First-principles data

Calculations on the Cu_6 cluster on a 1T-PtSe2 monolayer (lowest-lying isomer found, unreacted with the support) with r²SCAN+rVV10 (remark: this method missed its lab check) yield a binding energy per atom against isolated adatoms (positive if bound) of 0.64 eV, an energy to detach one atom as an isolated adatom of 1.18 eV, an energy per atom relative to the bulk metal of 1.36 eV, a binding energy per atom against free atoms (positive if bound) of 2.77 eV and an energy to split into adsorbed clusters of 4 and 2 atoms of 1.91 eV.

With r2SCAN, we obtain for an O atom (bonded to 2 In and 2 Zn; 3.88 Å from the defect) at interstitial H (charge -1; as a hydroxyl; nearest metals In at 2.5 Å, In at 2.5 Å, In at 2.8 Å, Zn at 2.8 Å and In at 3.0 Å) in non-crystalline InGaZnO4 formed by cooling at 270 kelvin per picosecond (remark: such values missed their lab check; a learned potential made the glass; metals trap two of the electrons, and in HSE06 such forms are almost never as stable as charge +1) a quadrupole coupling C_Q of ¹⁷O of 3.57 MHz and a field-gradient asymmetry η of 0.74.

With DD-RSH-CAM, we obtain for the W interstitial (W_i) in zinc-blende aluminum antimonide (remark: a lower state may be missing; spin-orbit coupling matters here, and is left out; a less sure level; less sure for a partly filled d or f shell; a charge may not be stable; this method missed its lab check) a transition level above valence band (+2/+1) of 0.20 eV and a transition level below conduction band (+2/+1) of 1.59 eV.

With scalar-relativistic r²SCAN, we obtain for an isolated neutral Se–La atom pair (lowest-lying state found, classical elastic scattering, repulsive part of the interaction, La initially at rest, vs. Se lab kinetic energy) (remark: not checked against measurements) a nuclear stopping cross section (at 157 eV) of 388 eV Å², a nuclear stopping cross section (at 471 eV) of 718 eV Å², a nuclear stopping cross section (at 1569 eV) of 1300 eV Å² and a nuclear stopping cross section (at 4706 eV) of 2050 eV Å².

With r²SCAN+rVV10, we obtain for antipolar orthorhombic (Pbca) HfO2 co-doped with 6.25 cat.% La and 3.12 cat.% W (σ = 0, single SQS configuration, Hf29La2WO64) a mean Bader charge of La of 2.15 e, a mean Bader charge of Hf of 2.73 e, a mean Bader charge of W of 3.14 e and a mean Bader charge of O of -1.35 e.

With LDA, we obtain for tetragonal (P42/nmc) ZrO2 with La on 6.25% of the cation sites and H on 3.12% of the anion sites (stress-free, one quasi-random Zr30La2O62H2 cell) (remark: not checked against measurements) a shortest edge of the pseudocubic cell of 5.059 Å, a middle edge of the pseudocubic cell of 5.078 Å and a longest edge of the pseudocubic cell of 5.131 Å.

Calculations on H2 on mixed F/NH-terminated β-Si3N4(0001), 6.0 F and 6.0 NH per nm² (non-dissociative adsorption, θ = 0.67 nm⁻²) with r²SCAN+rVV10 (remark: not checked against measurements) yield an adsorption energy (negative if bound) of -0.07 eV.

With r²SCAN on r²SCAN+rVV10 geometries, we obtain for a C atom (in C9H24HfN3; bonded to 3 H and N; C-N 1.46 Å; one of 2 alike) of the adsorbed product of the step O-H* + Hf(NEtMe)4 → O-Hf(NEtMe)3* + HNEtMe on hydroxylated cubic bixbyite In2O3(111) (3.4 bridging OH/nm²) (adsorbed at a surface density of 0.56 × 10¹⁴ per cm²) (remark: the product may have lower forms) a Bader charge of C (ground state) of 0.34 e, a Bader charge of C (with the core hole, counting its charge) of -0.78 e, an adsorbate's gain of Bader electrons with the core hole (which overstates the charge transfer) of 0.14 and a range of the initial-state C 1s shifts over the like atoms (highest less lowest) of 0.20 eV.

Calculations on O interstitial in amorphous In-Ga-Zn-O (In:Ga:Zn = 1:2:1) (charge -1, with O bonded to Ga at 1.88 Å, In at 2.13 Å, Ga at 2.22 Å, In at 2.25 Å) with r2SCAN (remark: a learned potential made the glass) yield a Bader charge of that O of -1.20 e.

Calculations on a vacant Si site (VSi) in zinc-blende SiGe (an ordered alloy, charge -3, spin 1/2, about C2v symmetry, nucleus: Si with 4 Ge at 2.40 to 2.44 Å, 4.47 Å from the atom with the most spin, mean of 4 alike) with r²SCAN on HSE06 geometries yield a net spin on the atom (in its Voronoi cell) of 0.012 electrons.

Calculations on SrCu2Ge2 (I4/mmm) (r2SCAN-relaxed structure) with LAK yield a mean Fermi velocity of 9.03 ×10⁵ m/s.

Calculations on a substitutional Zr impurity at the Y site (ZrY) in trigonal yttrium oxyfluoride (Δμi = 0 for all elements, relative to the elemental phases) with r²SCAN with HSE06 band edges (remark: not checked against measurements) yield a formation energy with Fermi level in mid gap of 0.55 eV and a most stable charge with Fermi level in mid gap of 1 e.

Calculations on the reaction Co(Me-amd)2* → Co(CH3NC(CH3)NCH2)(Me-amd)* + H* on Co(0001) (Me-amd: N,N'-dimethylacetamidinate) with rev-vdW-DF2 (remark: this method puts whole depositions too far uphill) yield a reaction energy (each species adsorbed separately) of -0.06 eV.

Calculations on the ligand dissociation step Pt(acac)2* → Pt(acac)* + acac* over Pt(111) (acac: acetylacetonate) with harmonic transition-state theory on optB88-vdW//rev-vdW-DF2 (remark: the same calculation in rev-vdW-DF2 missed its lab check on barriers; DFT didn't follow the whole path; the saddle is mainly another motion than the bond's breaking) yield a log10 of the forward rate constant in s⁻¹ (200 °C) of 4.0, a log10 of the forward rate constant in s⁻¹ (300 °C) of 5.9, a log10 of the forward rate constant in s⁻¹ (400 °C) of 7.3, a log10 of the backward rate constant in s⁻¹ (300 °C, per site at unit coverages) of 9.0 and a log10 of the reaction probability per collision from the gas (300 °C) of 0.0.

With r²SCAN on HSE06 geometries, we obtain for a vacancy of Hf in monoclinic HfO2 (P21/c) (charge -3, spin 1/2, about C1 symmetry, nucleus: Hf with 7 O at 2.05 to 2.25 Å, 4.05 Å from the atom with the most spin) (remark: this charge is never the stable one; the isotropic part lacks core polarization) an isotropic ¹⁷⁷Hf hyperfine coupling a of 11.3 MHz and an axial ¹⁷⁷Hf hyperfine coupling b (A∥ = a + 2b) of 2.74 MHz.

With TASK, we obtain for an O vacancy near the interface of amorphous Al2O3 on amorphous SiO2 (1.2 Å into the amorphous Al2O3 from interface 1, at a site bonded to 3 Al) (remark: one site in one model; a nearby site is lower; a lower state of another sort isn't counted; includes a wider rearrangement of the stack; a lower structure may be missing; the same calculation in HSE06 missed its lab check) an effective correlation energy U (charge +1) of -1.22 eV.

Calculations on the dissociation of TiBr4* into TiBr3* and Br* on the Si-terminated C54 TiSi2(111) surface precovered with 17.6 Ti atoms/nm² (in-plane cell area 1.36 nm²) with RPBE//rev-vdW-DF2 (remark: the clean surface's value is doubtful) yield an energy of the transition state less that on the clean surface, both relative to the gas of -4.84 eV.

With r2SCAN, we obtain for wurtzite Al0.83Sc0.17N doped with 2.08% In on the cation sites (σ = 0, single SQS configuration, Al39Sc8InN48) a longitudinal sound speed along c at open circuit of 9.73 km/s.

With HSE06 on r²SCAN geometries, we obtain for a Ga atom (bonded to 5 O; to 4 O without the defect; 2.75 Å from the defect) at interstitial H (charge -1; as H on metal; nearest metals In at 1.8 Å, Zn at 1.9 Å, Ga at 2.7 Å, In at 2.9 Å and In at 3.3 Å) in amorphous In-Ga-Zn-O (In:Ga:Zn = 3:1:1) (remark: such values missed their lab check; a learned potential made the glass; usually not the lowest form at this charge) a quadrupole coupling C_Q of ⁷¹Ga of 25.0 MHz.

With r²SCAN-D4//ωB97X-D3(BJ), we obtain for the gas-phase dissociative ionization e⁻ + Si(OH)3(OEt) → Si(OH)3⁺ + OEt + 2 e⁻ (remark: not checked against measurements; a structure keeps a stray imaginary mode) a thermochemical threshold energy at 0 K of 11.78 eV.

Calculations on a W atom (bonded to O and 4 Cl, and to O of the surface) of intact adsorbed WOCl4 on amorphous Al2O3 with 7.2 OH per nm² (coverage 0.90 per nm²) with PBEsol ΔSCF on r²SCAN+rVV10 geometries (remark: its lab check passed, but had no case like this; one small patch, and a learned potential made the glass; the surface is metastable, as it has a lower form; its calibration, in a metal, may not carry over; a bond of the surface opens; less sure, as electrons probably drifted into a level that the hole pulls down; functionals disagree widely; less sure for a transition metal in a compound) yield a core-level W 4f7/2 binding energy (from the vacuum level of the adsorbate-free surface, calibrated to one measured line) of 40.43 eV.

Calculations on an O atom (bonded to 2 In and 2 Zn at 1.96 to 2.26 Å) in a-InZnO (In:Zn = 1:1) (defect-free quenched configuration #1) with r2SCAN (remark: such values missed their lab check; a learned potential made the glass; the sign means little, as η is near 1) yield a quadrupole coupling C_Q of ¹⁷O of -0.95 MHz and a field-gradient asymmetry η of 0.91.

With RPBE//rev-vdW-DF2, we obtain for an adlayer of atomic O on Al-terminated γ-TiAl(110) (1.37 nm² cell) (remark: not checked against measurements; lies above a mixture of thinner and denser layers in rev-vdW-DF2) a mean formation energy per adsorbate (2.2 per nm², against O2(g)) of -3.93 eV and a mean formation energy per adsorbate (4.4 per nm², against O2(g)) of -3.90 eV.

With ωB97M-V//ωB97X-D3(BJ), we obtain for the gas-phase ligand exchange MoOCl4 + Al(CH3)3 → MoO(CH3)Cl3 + Al(CH3)2Cl a Eckart tunneling factor at the highest transition state (100 °C) of 1, a Eckart tunneling factor at the highest transition state (200 °C) of 1, a Eckart tunneling factor at the highest transition state (300 °C) of 1 and a Eckart tunneling factor at the highest transition state (400 °C) of 1.

With LAK, we obtain for N_O in the Pt(111)/a-Al2O3/Pt(111) stack (1.1 angstrom from the electrode's outer atomic plane at interface no. 1, bonding partners 2 Al and 1 Pt, 9.9×10¹³ per square centimetre) (remark: one site in one model; the defect moves or rebonds away from this site; run without spin) a number of Bader electrons that the electrode gains from the defect of -0.03 and a Bader charge of the N atom of -1.12 e.

With r²SCAN+rVV10//rev-vdW-DF2, we obtain for the reaction TaH2Cp2* → TaHCp2* + H* on Si-terminated TaSi2(10-12) (remark: the same calculation in rev-vdW-DF2 missed its lab check; the barrier may be too low, as DFT didn't follow the whole path; the barrier may be far too high, as the path may not begin at the reactant's lowest pose) an activation barrier from the adsorbed reactant of 0.87 eV.

With r2SCAN, we obtain for Mg at the coincidence interface of Mo(110) with Ti-terminated TiN(111) (most stable site, one solute atom per 0.98 nm², matched at 14:13 surface cells, rotated by 0.8°, TiN strained by 0.2% and -2.7%) (remark: an idealized interface, with no sites tried inside the TiN) a shortest Mg-Ti distance from the solute of 2.75 Å, a shortest Mg-Mo distance from the solute of 2.75 Å, a shortest Mg-N distance from the solute of 3.53 Å, a Bader charge of the Mg solute of 1.52 e, a Hirshfeld magnetic moment of the Mg solute of 0.00 μB and a Voronoi volume of the Mg solute of 16.9 Å³.

With HSE06 on r²SCAN geometries, we obtain for an In atom (neighbours O at 2.12, 2.13, 2.14, 2.15 and 2.18 Å; nearest metal In at 2.99 Å; 2.16 Å from the defect) with the most spin in its sphere at an O vacancy (charge +1; the missing O was bonded to 4 In; nearest metals In at 2.2 Å, In at 2.3 Å, In at 2.5 Å, In at 2.7 Å and Ga at 3.3 Å) in amorphous In-Ga-Zn-O (In:Ga:Zn = 4:1:1) (remark: not checked against measurements; a learned potential made the glass; it may ionize in a larger cell; this method's Ga and In couplings were 30 to 70% too small in two measured radicals; the isotropic part lacks core polarization; this form is never the stable one in HSE06) an isotropic ¹¹⁵In hyperfine coupling of 1439 MHz, a principal ¹¹⁵In hyperfine value (smallest in size) of 1390 MHz, a principal ¹¹⁵In hyperfine value (middle in size) of 1392 MHz and a principal ¹¹⁵In hyperfine value (largest in size) of 1535 MHz.

Calculations on the gas-phase reaction AlFI2 → AlFI + I with RPBE//PBE0-D3(BJ) (remark: not checked against measurements) yield a reaction enthalpy at 298 K of 287.2 kJ/mol.

Calculations on an isolated neutral Rb–Xe atom pair (lowest-lying state found, measured from the free-atom dissociation limit) with scalar-relativistic CCSD(T) (remark: not checked against measurements) yield an interaction energy (4 Å apart) of 0.037 eV.

Calculations on a substitutional Cr impurity at the Si site (CrSi) in 4H-silicon carbide (4H polytype, charge -1, spin 3/2, on the quasi-cubic site of Si, about Cs symmetry, nucleus: Si with 4 C at 1.85 to 1.91 Å, 3.12 Å from the atom with the most spin, mean of 2 alike) with DD-PBE0 on HSE06 geometries yield a net spin on the atom (in its Voronoi cell) of 0.015 electrons.

Calculations on dissociation of adsorbed C2H4 into 2 adsorbed CH2 on the Si-terminated Mo3Si(110) surface with rev-vdW-DF2 (remark: not checked against measurements) yield a reaction energy (each species adsorbed separately) of 0.23 eV.